Simulation summary

Calculations on AgTe5 in Cmcm with r2SCAN+D4 yield a volume of 29.5 Å³/atom.
Calculations on TaW2Mo2 in #166 with DFT-r2SCAN yield a volume of 16.1 Å³/atom.